β-zinc phosphate by r2SCANh → ΔH_f -2.16 eV/atom [experiment: Zn3(PO4)2 (phase not stated): formation enthalpy = -2892 kJ/mol (298 K)]
triclinic Ba1 Cs3 K2 Ni6 O12 [#2] by r2SCAN+U → total magnetic moment per atom 0.00 μ_B/atom
monoclinic barium zinc iodide (BaZnI4) [#14] by r2SCAN meta-GGA → volume per atom 43.1 Å³ per atom
LaCu4P3 [P4/nmm] by isotropic Eliashberg theory in r2SCAN → superconducting critical temperature T_c (isotropic Migdal–Eliashberg, r2SCAN, with any spin–orbit coupling correction) 0.0 K
tetragonal Ag1 In2 Sb1 Te2 [#119] by r2SCAN+rVV10 → maximum directional lattice thermal conductivity at 300 K from the Boltzmann transport equation with r2SCAN 2.50 W/m-K
monoclinic Be1 Ge4 O9 [#11] by r2SCAN meta-GGA → total magnetic moment per atom 0.00 μ_B/atom
trigonal tungsten trioxide (WO3) [#157] by r2SCAN meta-GGA → lowest optical phonon frequency 78 1/cm, width of the range with a negative dielectric constant within the 770–1250 cm⁻¹ window 141 1/cm
Li3Hg [Pm-3m], (111) surface by r2SCAN meta-GGA → E_vac − E_F 3.44 eV
hexagonal Li2O2 [P63/mmc] by HSE06, on the structure from r2SCAN, of the electrons alone, at long wavelengths → n (HSE06) 1.654, optical birefringence from the HSE06 hybrid functional 0.276
monoclinic P8 Pd5 S2 [#14], wavelength: 630, thickness: 500, diameter: 5, bias: 0, gap: HSE06, bands: semilocal by a photodiode's simulation (drift-diffusion, with HSE06's gap and AMSET on r2SCAN's bands) → quantum efficiency η at λ = 630 nm 100 %, photodiode saturation current density 3270.0 A/cm²
olivine-type Mg2SnSe4, temperature: 300 by r2SCAN+rVV10 → maximum directional lattice thermal conductivity at 300 K from the Boltzmann transport equation with r2SCAN 2.84 W/m-K, average LTC at 300 K excluding isotope scattering, from r2SCAN Boltzmann transport calculations 2.27 W/m-K, 4-phonon to total scattering rate ratio for heat-carrying modes (phonon BTE, r2SCAN, 300 K) 6.6 %, cutoff MFP giving half of the total lattice thermal conductivity at 300 K by the BTE with the r2SCAN meta-GGA 41.5 nm, r2SCAN-BTE κ_l ∥ a at 300 K 1.57 W/m-K, lattice thermal cond. κ_latt ∥ b (T = 300 K, r2SCAN, Boltzmann eq.) 2.30 W/m-K
rhombohedral Ca-Cu-Zn-Al compound Ca2Cu3Zn8Al6 [#166] by r2SCAN, from the elastic constants → polycrystalline P-wave velocity V_P 5.65 km/s, polycrystalline transverse sound velocity 3.37 km/s, θ_D from the elastic constants C_ij 442 K
rhombohedral titanium tantalum nitride (Ti4TaN5) [#160] by r2SCAN meta-GGA → volume per atom 9.8 Å³ per atom
monoclinic copper arsenide (CuAs2) [#14], temperature: 300 by r2SCAN meta-GGA → maximum directional lattice thermal conductivity at 300 K from the Boltzmann transport equation with r2SCAN 2.60 W/m-K, average LTC at 300 K excluding isotope scattering, from r2SCAN Boltzmann transport calculations 2.25 W/m-K, 4-phonon to total scattering rate ratio for heat-carrying modes (phonon BTE, r2SCAN, 300 K) 10.7 %, cutoff MFP giving half of the total lattice thermal conductivity at 300 K by the BTE with the r2SCAN meta-GGA 45.8 nm, r2SCAN-BTE κ_l ∥ a at 300 K 2.33 W/m-K, lattice thermal cond. κ_latt ∥ b (T = 300 K, r2SCAN, Boltzmann eq.) 2.24 W/m-K
trigonal Ga1 N1 O2 Zn2 [#156], temperature: 300 by r2SCAN meta-GGA → maximum directional lattice thermal conductivity at 300 K from the Boltzmann transport equation with r2SCAN 47.71 W/m-K, average LTC at 300 K excluding isotope scattering, from r2SCAN Boltzmann transport calculations 48.19 W/m-K, 4-phonon to total scattering rate ratio for heat-carrying modes (phonon BTE, r2SCAN, 300 K) 8.4 %, cutoff MFP giving half of the total lattice thermal conductivity at 300 K by the BTE with the r2SCAN meta-GGA 134.9 nm, r2SCAN-BTE κ_l ∥ a at 300 K 47.71 W/m-K, lattice thermal cond. κ_latt ∥ b (T = 300 K, r2SCAN, Boltzmann eq.) 47.71 W/m-K
orthorhombic O5 Sb2 Si1 [#36] by r2SCANh → ΔH_f -1.95 eV/atom